First-principles data

LiSiSe₂ in P1̄, triclinic / r2SCAN meta-GGA / formation energy per atom -0.9 eV atom⁻¹